Q: What does r²SCAN give for MgAgAl (110) in No. 63?
A: The surface energy is 0.9 J/m².

Q: What does rev-vdW-DF2 give for ZrMo6O20 in No. 2?
A: The calculated least direct gap is 2.03 eV.

Q: What does HSE give for GaAsSe in No. 166?
A: The calculated least direct gap is 0.97 eV.

Q: What does r2SCAN+rVV10 give for Cd2ZnBeS4 in No. 82?
A: The net moment is 0.0 μB per atom.

Task: estimate the r2SCAN+rVV10 result for TeSeO4 in Pbam.
Answer: density 5.08 g/cm³, energy above competing phases 26 meV/atom and cohesive energy 3.67 eV/atom
Experimentally, TeSeO4 (Cc) has a density of 4.927 g/cm³ (X-ray diffraction).

Task: estimate the GGA-PBEsol result for MnBeB3 in No. 10.
Answer: calculated band gap 0.0 eV

Q: What does Boltzmann transport at a constant relaxation time (r2SCAN's bands fitted to HSE06's, with spin-orbit coupling) give for GeTe2 in I-42d?
A: The conductivity mass with 10²¹ holes per cm³ at 600 K is 0.76 mₑ, the Seebeck coefficient with 10²¹ holes per cm³ at 600 K from the bands alone is 73 μV/K, the ratio of the best axis's peak power factor with electrons at 600 K to the worst axis's at that doping is 1.0, the ratio of the best axis's peak power factor with holes at 600 K to the worst axis's at that doping is 1.3, the complexity factor with 10²¹ electrons per cm³ at 600 K is 1.4 and the complexity factor with 10²¹ holes per cm³ at 600 K is 2.2.

Q: What does HSE give for Cu3GeTa3O11 in R-3c (temperature: 300)?
A: The lattice thermal conductivity in its best direction at 300 K by the Boltzmann equation in HSE06 is 2.85 W/(m K), the mean lattice thermal conductivity with one isotope of each element at 300 K by the Boltzmann equation in HSE06 is 2.49 W/(m K), the share of the heat-carrying phonons' scattering that is by four-phonon collisions at 300 K by the Boltzmann equation in HSE06 is 22.0 %, the free path beyond which half of the heat is carried at 300 K by the Boltzmann equation in HSE06 is 10.2 nm, the lattice thermal conductivity along a at 300 K by the Boltzmann equation in HSE06 is 2.28 W/(m K) and the lattice thermal conductivity along b at 300 K by the Boltzmann equation in HSE06 is 2.28 W/(m K).

Task: estimate the r²SCAN result for LiMg6InS8 in Fm-3m.
Answer: net moment 0.0 μB per atom

Q: What does r2SCAN+rVV10 give for ScOBr in Pnma?
A: The shear modulus is 23.7 GPa and the Young's modulus is 60.6 GPa.

Q: What does the Boltzmann equation for a metal (r2SCAN, scaled by Ziman's formula, with PBEsol's spin-orbit correction) give for LuYPd4Ag4 in No. 38 (spin-orbit: if heavy)?
A: The phonon-limited resistivity at 77 K by Ziman's formula in r2SCAN, with any correction for spin-orbit coupling is 1.42 μΩ cm.

Task: estimate the r²SCAN result for Ca2MoRe2O12 in No. 15.
Answer: shear modulus 25 GPa and Young's modulus 63 GPa

Q: What does r2SCAN with the gap of HSE06, with independent particles give for trirhenium nonaiodide in No. 166?
A: The film's extinction coefficient k at 193 nm is 1.23 and the film's refractive index n at 193 nm is 1.82.

Q: What does r²SCAN give for TaNbMo2 in Fm-3m?
A: The net moment is 0.0 μB per atom.

Q: What does GGA-PBEsol give for Eu2Cu3Ag6In8 in No. 166?
A: The mean linear thermal expansion at 300 K in the full quasi-harmonic approximation by PBEsol is 23.0 10⁻⁶/K and the share of the positive part of the expansion at 300 K that modes with a negative Grüneisen parameter cancel, by PBEsol is 0.00 %.

Task: estimate the Kwant, on bands from HSE06 with spin-orbit coupling result for Be2InGa3Sn2As8 in P2 (remark: for an indirect gap, without phonons).
Answer: peak forward tunnelling current 2.7 log₁₀ of A/cm², tunnelling resistance at zero bias -4.4 log₁₀ of Ω cm² and tunnelling current at a reverse bias of 0.3 V 4.8 log₁₀ of A/cm²